Computed values

a shorted capacitor of polar (Pca21) Hf0.5Zr0.5O2 (001) on Ti-ended TiN(111) and under W(110) (8 cation planes thick, ordered alloy, rock-salt TiN and bcc W strained to fit the film, abrupt single-domain model, polarization counted from cubic fluorite) was studied in spin-polarized r2SCAN+rVV10 on geometries relaxed without spin (remark: not checked against measurements), where its energy difference between polarization states (up minus down) equals -0.83 J/m^2.

Within HISS, a substitutional Hg impurity at the Hf site in monoclinic hafnia [P21/c] (spin-polarized, total moment 1 μB at charge state -1 and 0 μB at charge state -2) (remark: such values missed their lab check) is found to have a luminescence band width at 0 K for capture of an electron by the defect with charge -1 of 0.50 eV.